Simulation summary

Within DFT-r2SCAN, an In atom (bonded to 6 O; 2.89 Å from the defect) at an O vacancy (charge 0; the missing O was bonded to 2 In, 1 Ga and 1 Zn; nearest metals Ga at 1.4 Å, Zn at 1.6 Å, In at 2.5 Å, In at 2.9 Å and Ga at 3.1 Å) in low-density amorphous InGaZnO4 (5.53 g/cm³) (remark: such values missed their lab check, which had only other elements; a learned potential made the glass) is found to have a C_Q (e²qQ/h) of ¹¹⁵In of 240 MHz and an asymmetry ηQ of the quadrupole coupling tensor of 0.56.